Hf2VN3 (P-3m1), neutral N vacancy (next to 6 Hf), 24-atom cell, from the pure elements | r2SCAN (remark: doubtful) | energy of formation: 2.69 eV
zinc selenide(010) (Pmmn), 12.3 Å film | r²SCAN+D3(BJ) | CBM depth below vacuum: 3.68 eV; vs measured: ZnSe (F-43m): electron affinity = 4.09 eV (approximate value)
Hf5TiN5 (C2/m), (100) surface, 4.7 Å film | PET-OMAD-S (machine-learned potential) | surface energy: 3.02 J/m2
Ta₆NbCo₆ (R3̄m) | SCAN+rVV10 (remark: doubtful: it includes the strain energy of another functional's geometry) | formation energy: -0.18 eV/atom